Calculated properties

DFT-r2SCAN gives InAl₂As₃ [No. 44] (-3.6% biaxial strain in (001), no Poisson relaxation) a mean nearest-neighbour distance of 2.423 Å, a shortest As nearest-neighbour distance of 2.391 Å and a d_max from As to its first coordination shell of 2.582 Å. DFT-HSE06 gives Cu₃Ga [No. 221] (remark: without LO-TO splitting) a maximum zone-center phonon frequency (no LO-TO splitting) of 218 cm-1. DFT-r2SCAN predicts that CuHg₂GaTe₄ [No. 121] (remark: doubtful: the gap is so narrow that the bands may be crossed or inverted) has a calculated minimum direct band gap of 0.041 eV. r2SCAN+D4 predicts that Ca₃S₂Te [No. 164] has a harmonic average of the effective mass of holes over crystal directions of 0.479 mₑ. SOGGA11 predicts that PtNiCuAl3 [P3m1] has a ΔH_f of -0.66 eV/atom. DFT-r2SCAN predicts that Na₃WO₃F₃ [No. 146] has a total (electronic + ionic) dielectric constant of 5.9. DFT-r2SCAN predicts that Cu₃PSSe₃ [No. 8] has a wavenumber of the lowest-lying optical phonon at the Brillouin zone centre (negative if imaginary) of 57.41 cm-1. DFT-r2SCAN gives TaCr [No. 221] a density ρ of 13.22 g/cm3, a mean nearest-neighbour distance of 2.669 Å, an a-axis length of 3.082 Å and an average distance from the Cr site to its 8 nearest neighbors of 2.669 Å.